DFT results

Compound, Space group, Case, Functional, Result
PtRuLa4, C2/c, Ru-99 Moessbauer spectrometry, r²SCAN, "δIS (Ru, rel. to Ru metal) 0.32 mm/s; e²qQ for Ru 0.27 mm/s; Vzz(Ru) 3.50 ×10²¹ V/m²; EFG asymmetry (Ru) 0.00"
Au9Ag3Sr, C2/m, -, r²SCAN, σ_abs/V for a small spherical nanoparticle in water at λ = 400–700 nm 30 μm²/μm³; σ_abs/V for a small spherical nanoparticle in water at λ = 700–1350 nm 3.1 μm²/μm³